Compound	Symmetry	System	Functional	Remark	Result
ordered Rb₂Cd₀.₅Zn₀.₅Sn	C2/m, No. 12	-	PBEsol	-	arithmetic mean of the Voigt and Reuss shear moduli 6.72 GPa; VRH Young's modulus 17.32 GPa; Poisson's ratio (Hill) 0.289
NpCuPO	P4/nmm	-	LDA	-	average DOS within approximately ±0.4 eV of the Fermi level 1.237 states/eV per atom; spin polarization ratio near the Fermi energy 93.04 %; max. atomic spin moment ms 2.621 μ_B
EuCd₂Sb₂	P-3m1, No. 164	-	PET-OMat-S (machine-learned potential)	-	average volume per atom 30 Å³/atom
AuAg(11-20) surface	P-6m2, No. 187	film 4.3 angstroms in thickness	r2SCAN	-	surface energy per unit area 1.0 J/m^2
La₂Nb₂O₅S₂	I4/mmm, No. 139	V_Nb×, 33-atom cell, μi = μi(pure element)	r²SCAN+SOC	doubtful: it includes the strain energy of another functional's geometry	formation energy E_f 0.8 eV
In₅GaP₆	C222, No. 21	V_In× (site 3 of 3), 24-atom cell, μi = μi(pure element)	r2SCAN	-	formation energy E_f 4.6 eV
D019 Ti₃Sn	-	Pb_Sn, 1 out of 6	LDA	-	average DOS within approximately ±0.4 eV of the Fermi level 1.284 states/eV per atom
CaTaN₂(11-20) surface	R-3m, No. 166	film 9.4 angstroms in thickness	LDA	-	average DOS within approximately ±0.2 eV of the Fermi level 0.280 states/eV per atom
MgGa2	P63/mmc	(0001) surface, 6.8 Å film	optB88-vdW	doubtful: it includes the strain energy of another functional's geometry	surface energy per unit area 1.1 J/m^2
NbCr₂Se₆	-	V_Se× (next to 2 Cr and 1 Nb) in a sheet, 27-atom host supercell	PBEsol	doubtful	net magnetic moment of the simulation cell (spin only) 14.99 μ_B
MgHg₂Te₃	Cc, No. 9	-	r2SCAN	-	heat of formation -0.5 eV per atom
rocksalt NbC	Fm-3m, No. 225	Sc_Nb, 1 out of 16	AM05	-	average DOS within approximately ±0.4 eV of the Fermi level 0.363 states/eV per atom